monoclinic ZrO<sub>2</sub>, Mg<sub>Zr</sub>-Y<sub>Zr</sub> complex, charge 0, spin 1/2, about C1 symmetry, nucleus: Zr with 7 O at 2.06 to 2.32 Å, 2.32 Å from the atom with the most spin by r2SCAN on HSE06 geometries (remark: the sign means little, as η is near 1) → quadrupole coupling eQVzz/h of ⁹¹Zr -36.8 MHz
HfZrO<sub>4</sub> (Pc), Ga<sub>Hf</sub>-Vac<sub>O</sub> complex, polar orthorhombic phase, Hf and Zr in alternate (001) planes, charge -2, spin 1/2, on the O site with 2 Hf and 1 Zr at a mean 2.11 Å, about C1 symmetry, nucleus: Zr with 7 O at 2.04 to 2.25 Å, 3.52 Å from the atom with the most spin by r2SCAN on HSE06 geometries (remark: not checked against measurements) → quadrupole coupling eQVzz/h of ⁹¹Zr -19.7 MHz